DFT results

| Compound | Symmetry | System | Functional | Remark | Result |
|---|---|---|---|---|---|
| cubic AlLi2Rh | F-43m, no. 216 | J ⟂ [10-1] within the (111) surface plane, single crystal, Fuchs-Sondheimer-type diffuse surfaces with p = 0 | r2SCAN + a Boltzmann size-effect model | not checked against measurements; its bulk resistivity comes from a calculation that missed its lab check | resistivity of a 5 nm wide square wire at 295 K 25.4 micro-ohm cm; resistivity of a 10 nm wide square wire at 295 K 16.2 micro-ohm cm; resistivity of a 20 nm wide square wire at 295 K 11.6 micro-ohm cm |
| auricupride (AuCu3) | - | J ⟂ [001] within the (110) surface plane, single crystal, Fuchs-Sondheimer-type diffuse surfaces with p = 0 | r2SCAN + a Boltzmann size-effect model | not checked against measurements; its bulk resistivity comes from a calculation that missed its lab check | resistivity of a 5 nm wide square wire at 295 K 21.8 micro-ohm cm; resistivity of a 10 nm wide square wire at 295 K 12.4 micro-ohm cm; resistivity of a 20 nm wide square wire at 295 K 7.72 micro-ohm cm |
| tetragonal AlZr2 | I4/mcm, no. 140 | monocrystalline with (110) top facet, current flow along [001], zero surface specularity | r2SCAN + a Boltzmann size-effect model | not checked against measurements; its bulk resistivity comes from a calculation that missed its lab check | resistivity of a 5 nm wide square wire at 295 K 43.4 micro-ohm cm; resistivity of a 10 nm wide square wire at 295 K 37.4 micro-ohm cm; resistivity of a 20 nm wide square wire at 295 K 34.5 micro-ohm cm |
| hcp rhenium | P6_3/mmc, no. 194 | Fuchs–Sondheimer p = 0, no grain-boundary scattering, averaged over orientations | r2SCAN+SOC + a Boltzmann size-effect model | not checked against measurements; the lattice has imaginary phonons at 295 K in one or more functionals | resistivity of a 5 nm wide square wire at 295 K 32.0 micro-ohm cm; resistivity of a 10 nm wide square wire at 295 K 23.8 micro-ohm cm; resistivity of a 20 nm wide square wire at 295 K 19.7 micro-ohm cm; resistivity of a 50 nm wide square wire at 295 K 17.3 micro-ohm cm |
| cuprostibite (dicopper antimonide) | - | J ⟂ [1-10] within the (111) surface plane, single crystal, Fuchs-Sondheimer-type diffuse surfaces with p = 0 | r2SCAN + a Boltzmann size-effect model | not checked against measurements; its bulk resistivity comes from a calculation that missed its lab check | resistivity of a 5 nm wide square wire at 295 K 39.9 micro-ohm cm; resistivity of a 10 nm wide square wire at 295 K 25.1 micro-ohm cm; resistivity of a 20 nm wide square wire at 295 K 17.6 micro-ohm cm |
| Ti2AlC MAX phase | P63/mmc | (10-11) top surface, current in that plane and perpendicular to [-12-10], single crystal with fully diffuse surfaces | r2SCAN + a Boltzmann size-effect model | not checked against measurements; its bulk resistivity comes from a calculation that missed its lab check | resistivity of a 5 nm wide square wire at 295 K 102 micro-ohm cm; resistivity of a 10 nm wide square wire at 295 K 67.3 micro-ohm cm; resistivity of a 20 nm wide square wire at 295 K 49.4 micro-ohm cm |
| NiB | Cmcm | (110) top surface, current along [001], single crystal with fully diffuse surfaces | r2SCAN + a Boltzmann size-effect model | not checked against measurements; its bulk resistivity comes from a calculation that missed its lab check | resistivity of a 5 nm wide square wire at 295 K 28.1 micro-ohm cm; resistivity of a 10 nm wide square wire at 295 K 17.9 micro-ohm cm; resistivity of a 20 nm wide square wire at 295 K 12.7 micro-ohm cm |
| rhombohedral Mg2Ni3P | R-3m, no. 166 | J ⟂ [11-20] within the (0001) surface plane, single crystal, Fuchs-Sondheimer-type diffuse surfaces with p = 0 | r2SCAN + a Boltzmann size-effect model | not checked against measurements; its bulk resistivity comes from a calculation that missed its lab check | resistivity of a 5 nm wide square wire at 295 K 61.8 micro-ohm cm; resistivity of a 10 nm wide square wire at 295 K 43.1 micro-ohm cm; resistivity of a 20 nm wide square wire at 295 K 33.8 micro-ohm cm |
| Li2RhGa | F-43m | (111) top surface, current along [10-1], single crystal with fully diffuse surfaces | r2SCAN + a Boltzmann size-effect model | not checked against measurements; its bulk resistivity comes from a calculation that missed its lab check | resistivity of a 5 nm wide square wire at 295 K 25.5 micro-ohm cm; resistivity of a 10 nm wide square wire at 295 K 16.9 micro-ohm cm; resistivity of a 20 nm wide square wire at 295 K 12.4 micro-ohm cm |
| FeB-type TiSi | Pnma | (101) top surface, current along [010], single crystal with fully diffuse surfaces | r2SCAN + a Boltzmann size-effect model | not checked against measurements; its bulk resistivity comes from a calculation that missed its lab check | resistivity of a 5 nm wide square wire at 295 K 75.4 micro-ohm cm; resistivity of a 10 nm wide square wire at 295 K 48.2 micro-ohm cm; resistivity of a 20 nm wide square wire at 295 K 34.0 micro-ohm cm |
| hcp Mg | P63/mmc | (10-11) top surface, current in that plane and perpendicular to [-12-10], single crystal with fully diffuse surfaces | r2SCAN + a Boltzmann size-effect model | not checked against measurements | resistivity of a 5 nm wide square wire at 295 K 22.5 micro-ohm cm; resistivity of a 10 nm wide square wire at 295 K 13.2 micro-ohm cm; resistivity of a 20 nm wide square wire at 295 K 8.43 micro-ohm cm |
| hexagonal tantalum diboride | - | Fuchs–Sondheimer p = 0, no grain-boundary scattering, averaged over orientations | RPBE + a Boltzmann size-effect model | not checked against measurements; its bulk resistivity comes from a calculation that missed its lab check | resistivity of a 5 nm wide square wire at 295 K 23.4 micro-ohm cm; resistivity of a 10 nm wide square wire at 295 K 17.4 micro-ohm cm; resistivity of a 20 nm wide square wire at 295 K 14.5 micro-ohm cm; resistivity of a 50 nm wide square wire at 295 K 12.8 micro-ohm cm |
| gamma-titanium aluminide | P4/mmm, no. 123 | monocrystalline with (101) top facet, current flow along [010], zero surface specularity | r2SCAN + a Boltzmann size-effect model | not checked against measurements; its bulk resistivity comes from a calculation that missed its lab check | resistivity of a 5 nm wide square wire at 295 K 27.1 micro-ohm cm; resistivity of a 10 nm wide square wire at 295 K 20.6 micro-ohm cm; resistivity of a 20 nm wide square wire at 295 K 17.3 micro-ohm cm |
| cubic CuPt7 | Fm-3m, no. 225 | Fuchs–Sondheimer p = 0, no grain-boundary scattering, averaged over orientations | r2SCAN + a Boltzmann size-effect model | not checked against measurements; its bulk resistivity comes from a calculation that missed its lab check | resistivity of a 5 nm wide square wire at 295 K 20.6 micro-ohm cm; resistivity of a 10 nm wide square wire at 295 K 15.2 micro-ohm cm; resistivity of a 20 nm wide square wire at 295 K 12.4 micro-ohm cm; resistivity of a 50 nm wide square wire at 295 K 10.8 micro-ohm cm |
| tetragonal diplatinum silicide | - | monocrystalline with (100) top facet, current flow along [010], zero surface specularity | r2SCAN + a Boltzmann size-effect model | not checked against measurements; its bulk resistivity comes from a calculation that missed its lab check | resistivity of a 5 nm wide square wire at 295 K 43.8 micro-ohm cm; resistivity of a 10 nm wide square wire at 295 K 24.3 micro-ohm cm; resistivity of a 20 nm wide square wire at 295 K 14.4 micro-ohm cm |
| tetragonal MgRu2Sc3 | P4/mmm, no. 123 | J ⟂ [1-10] within the (111) surface plane, single crystal, Fuchs-Sondheimer-type diffuse surfaces with p = 0 | r2SCAN + a Boltzmann size-effect model | not checked against measurements; its bulk resistivity comes from a calculation that missed its lab check | resistivity of a 5 nm wide square wire at 295 K 24.3 micro-ohm cm; resistivity of a 10 nm wide square wire at 295 K 17.3 micro-ohm cm; resistivity of a 20 nm wide square wire at 295 K 13.8 micro-ohm cm |
| niccolite (nickel arsenide) | - | Fuchs–Sondheimer p = 0, no grain-boundary scattering, averaged over orientations | r2SCAN + a Boltzmann size-effect model | not checked against measurements; its bulk resistivity comes from a calculation that missed its lab check; the lattice has imaginary phonons at 295 K in one or more functionals | resistivity of a 5 nm wide square wire at 295 K 31.6 micro-ohm cm; resistivity of a 10 nm wide square wire at 295 K 22.9 micro-ohm cm; resistivity of a 20 nm wide square wire at 295 K 18.6 micro-ohm cm; resistivity of a 50 nm wide square wire at 295 K 16.2 micro-ohm cm |
| LuNi2Ge2 | I4/mmm | (100) top surface, current along [010], single crystal with fully diffuse surfaces | r2SCAN + a Boltzmann size-effect model | not checked against measurements; its bulk resistivity comes from a calculation that missed its lab check | resistivity of a 5 nm wide square wire at 295 K 58.9 micro-ohm cm; resistivity of a 10 nm wide square wire at 295 K 44.6 micro-ohm cm; resistivity of a 20 nm wide square wire at 295 K 37.3 micro-ohm cm |
| orthorhombic B3V2 | Cmcm, no. 63 | J ⟂ [10-1] within the (111) surface plane, single crystal, Fuchs-Sondheimer-type diffuse surfaces with p = 0 | r2SCAN + a Boltzmann size-effect model | not checked against measurements; its bulk resistivity comes from a calculation that missed its lab check | resistivity of a 5 nm wide square wire at 295 K 42.5 micro-ohm cm; resistivity of a 10 nm wide square wire at 295 K 29.4 micro-ohm cm; resistivity of a 20 nm wide square wire at 295 K 22.7 micro-ohm cm |
| D011 Al3Ni | - | J ⟂ [001] within the (010) surface plane, single crystal, Fuchs-Sondheimer-type diffuse surfaces with p = 0 | r2SCAN + a Boltzmann size-effect model | not checked against measurements; its bulk resistivity comes from a calculation that missed its lab check | resistivity of a 5 nm wide square wire at 295 K 52.2 micro-ohm cm; resistivity of a 10 nm wide square wire at 295 K 32.7 micro-ohm cm; resistivity of a 20 nm wide square wire at 295 K 23.0 micro-ohm cm |
| L12 lanthanum tristannide | - | J ⟂ [10-1] within the (111) surface plane, single crystal, Fuchs-Sondheimer-type diffuse surfaces with p = 0 | r2SCAN + a Boltzmann size-effect model | not checked against measurements; its bulk resistivity comes from a calculation that missed its lab check; the lattice has imaginary phonons at 295 K in one or more functionals | resistivity of a 5 nm wide square wire at 295 K 45.0 micro-ohm cm; resistivity of a 10 nm wide square wire at 295 K 35.5 micro-ohm cm; resistivity of a 20 nm wide square wire at 295 K 30.9 micro-ohm cm |
| MgAu2Ga | P63/mmc | (10-10) top surface, current along [-12-10], single crystal with fully diffuse surfaces | r2SCAN + a Boltzmann size-effect model | not checked against measurements; its bulk resistivity comes from a calculation that missed its lab check | resistivity of a 5 nm wide square wire at 295 K 27.8 micro-ohm cm; resistivity of a 10 nm wide square wire at 295 K 17.0 micro-ohm cm; resistivity of a 20 nm wide square wire at 295 K 11.6 micro-ohm cm |
| B2 ScAg | Pm-3m | (110) top surface, current in that plane and perpendicular to [001], single crystal with fully diffuse surfaces | r2SCAN + a Boltzmann size-effect model | not checked against measurements; its bulk resistivity comes from a calculation that missed its lab check | resistivity of a 5 nm wide square wire at 295 K 40.0 micro-ohm cm; resistivity of a 10 nm wide square wire at 295 K 28.9 micro-ohm cm; resistivity of a 20 nm wide square wire at 295 K 23.7 micro-ohm cm |
| C49 TiSi2 | Cmcm | (100) top surface, current in that plane and perpendicular to [001], single crystal with fully diffuse surfaces | r2SCAN + a Boltzmann size-effect model | not checked against measurements; its bulk resistivity comes from a calculation that missed its lab check | resistivity of a 5 nm wide square wire at 295 K 136 micro-ohm cm; resistivity of a 10 nm wide square wire at 295 K 86.5 micro-ohm cm; resistivity of a 20 nm wide square wire at 295 K 61.2 micro-ohm cm |